Pt$_2$GeSi [P2$_1$/m] by DFT-PBE -> density of states N(E) averaged over approximately E$_F$ ± 0.2 eV 0.250 states/eV per atom
NbTaSi4 [F222] by SCAN -> density of states N(E) averaged over approximately E$_F$ ± 0.2 eV 0.281 states/eV per atom
Al$_4$CuNi$_2$Co [Pmmm], under uniaxial strain of -1.5% in the [001] direction by DFT-PBEsol -> density of states N(E) averaged over approximately E$_F$ ± 0.2 eV 0.455 states/eV per atom
Ni$_6$FeMn [P4/mmm], under biaxial strain of +2.4% in the (110) plane, other dimensions fixed by PW91 -> density of states N(E) averaged over approximately E$_F$ ± 0.2 eV 0.793 states/eV per atom, electron spin polarization in an energy window around E$_F$ -40.93 %, highest spin magnetic moment among all atomic sites 3.391 Bohr magnetons
AlSb [Cmcm] by DFT-PBE -> density of states N(E) averaged over approximately E$_F$ ± 0.2 eV 0.396 states/eV per atom, G$_H$ 25.73 GPa, E$_{Hill}$ 64.31 GPa, total energy per atom referenced to the zinc-blende (B3) structure 191.4 meV/atom [experimental value: AlSb (F-43m): shear modulus = 32.5 GPa (isotropic average), Young's modulus = 83 GPa (polycrystal, 298 K)]
RhRu [C2/m], -0.8% isotropic strain within the (100) plane by DFT-PBE -> density of states N(E) averaged over approximately E$_F$ ± 0.2 eV 1.160 states/eV per atom, avg. Fermi velocity v$_F$ 5.070 10⁵ m/s, strain energy 3.967 meV/atom, average in-plane stress (tensile positive) -5.508 GPa
SnWS4 [P2/m] by LDA (VWN) (remark: doubtful) -> density of states N(E) averaged over approximately E$_F$ ± 0.2 eV 0.261 states/eV per atom
SnPt$_2$Si [Pmn2$_1$] by rev-vdW-DF2 -> density of states N(E) averaged over approximately E$_F$ ± 0.2 eV 0.306 states/eV per atom
K$_5$NI$_2$ [P4/mmm] by DFT-r2SCAN (remark: doubtful) -> density of states N(E) averaged over approximately E$_F$ ± 0.2 eV 0.095 states/eV per atom
YAuO$_2$ [P4mm], keeping the AuInO$_2$ lattice by DFT (LDA) -> density of states N(E) averaged over approximately E$_F$ ± 0.2 eV 0.421 states/eV per atom, avg. Fermi velocity v$_F$ 2.277 10⁵ m/s
LaNiAl [P-62m], on the lattice of LaNiZn by DFT (LDA) -> density of states N(E) averaged over approximately E$_F$ ± 0.2 eV 0.833 states/eV per atom
Cu$_2$Al$_3$ [P-3m1] by DFT-PBEsol -> density of states N(E) averaged over approximately E$_F$ ± 0.2 eV 0.261 states/eV per atom, intraband plasma frequency ω$_p$ (isotropic average) 6.160 eV, in-plane Drude plasma frequency 6.366 eV, Drude plasma energy ħω_p along the c axis 5.725 eV, mean ρ$_0$ × λ over crystal directions 13.09 10⁻¹⁶ Ω m², basal-plane ρλ 12.53 10⁻¹⁶ Ω m²
PdPtCo2O4 [C2/m], +2% biaxial strain in the (010) plane, other dimensions held by vdW-DF-cx -> density of states N(E) averaged over approximately E$_F$ ± 0.2 eV 0.229 states/eV per atom
MoHfN$_2$ [P-6m2], +2% isotropic strain within the (0001) plane by DFT-PBE -> density of states N(E) averaged over approximately E$_F$ ± 0.2 eV 0.664 states/eV per atom, strain energy 12.40 meV/atom, average in-plane stress (tensile positive) 9.238 GPa
GaTi$_2$SeS$_2$ [C2], under uniaxial strain of +1.2% in the [010] direction by DFT-PBE -> density of states N(E) averaged over approximately E$_F$ ± 0.2 eV 0.750 states/eV per atom, strain energy 0.591 meV/atom, stress along the uniaxial loading direction (positive for tension) 0.785 GPa
Pt$_2$Pd [P6$_3$/mmc], keeping the PdNi$_2$ lattice by DFT-PBE -> density of states N(E) averaged over approximately E$_F$ ± 0.2 eV 1.377 states/eV per atom
TlInCo$_4$ [P-6m2], at 2 GPa by DFT-PBE -> density of states N(E) averaged over approximately E$_F$ ± 0.2 eV 1.744 states/eV per atom, electron spin polarization in an energy window around E$_F$ -67.65 %, highest spin magnetic moment among all atomic sites 1.446 Bohr magnetons
PdNiGe2 [P21/m], -2.25% uniaxial strain along [010], other dimensions held by DFT-PBE -> density of states N(E) averaged over approximately E$_F$ ± 0.2 eV 0.344 states/eV per atom
WTaS$_3$Te [P3m1] by r²SCAN+D3(BJ)-ATM -> density of states N(E) averaged over approximately E$_F$ ± 0.2 eV 0.408 states/eV per atom
L12 Pt$_3$Ti, +2.4% isotropic strain within the (001) plane by DFT (LDA) -> density of states N(E) averaged over approximately E$_F$ ± 0.2 eV 0.450 states/eV per atom, avg. Fermi velocity v$_F$ 2.533 10⁵ m/s
BC8 Ge by DFT-r2SCAN -> density of states N(E) averaged over approximately E$_F$ ± 0.2 eV 0.126 states/eV per atom, total energy with respect to the diamond structure 165.7 meV/atom
VSnS4 [P-3m1] by r²SCAN+rVV10 (remark: doubtful) -> density of states N(E) averaged over approximately E$_F$ ± 0.2 eV 0.290 states/eV per atom, electron spin polarization in an energy window around E$_F$ 92.72 %
MoW [Cmmm], -2% isotropic strain within the (001) plane by DFT-r2SCAN (remark: doubtful: the k-mesh, or the interpolation on it, may be too coarse) -> density of states N(E) averaged over approximately E$_F$ ± 0.2 eV 0.515 states/eV per atom
NbSnS4 [P-3m1], on the lattice of TiSnS4 by rev-vdW-DF2 -> density of states N(E) averaged over approximately E$_F$ ± 0.2 eV 0.393 states/eV per atom